Calculated properties

[PBEsol] SnSiO4(010) surface (Cmmm), 12.9 Å thick layer: ionization potential (IP) = 7.32 eV
[PBE] wurtzite GaN(10-10) surface (P6_3mc), 11.2 Å thick layer: ionization potential (IP) = 5.66 eV [expt.: GaN (P63mc): ionisation energy 7.5 eV (p-type; sum of electron affinity and band gap)]